Calculations on Ti3TaCo2 [P4/mmm] with DFT (r2SCAN) yield an electron occupation of the 3d subshell per titanium atom of 2.9, a titanium 3d band centre (filled states only, Fermi level at zero) of -2.03 eV, an electron occupation of the 5d subshell per tantalum atom of 4.2, a tantalum 5d band centre (filled states only, Fermi level at zero) of -1.88 eV, an electron occupation of the 3d subshell per cobalt atom of 7.8 and a cobalt 3d band centre (filled states only, Fermi level at zero) of -2.59 eV.
With r2SCAN+rVV10, we obtain for C4H16N10O6Se [P-1] an electron occupation of the 2p subshell per nitrogen atom of 3.7, a centre of gravity of the occupied N 2p states with respect to the top of the valence band of -5.94 eV, an electron occupation of the 4p subshell per selenium atom of 1.4 and a centre of gravity of the occupied Se 4p states with respect to the top of the valence band of -6.78 eV.
Calculations on Ca2Au6Al3 [R-3c] with DFT (r2SCAN) yield an electron occupation of the 5d subshell per gold atom of 9.7, a gold 5d band centre (filled states only, Fermi level at zero) of -5.03 eV, an electron occupation of the 3p subshell per aluminum atom of 2.7 and an aluminum 3p band centre (filled states only, Fermi level at zero) of -3.66 eV.
With DFT (r2SCAN), we obtain for V2Ba3Li2O7Cl4 [C2/m] an electron occupation of the 3p subshell per chlorine atom of 5.8 and a centre of gravity of the occupied Cl 3p states with respect to the top of the valence band of -1.20 eV.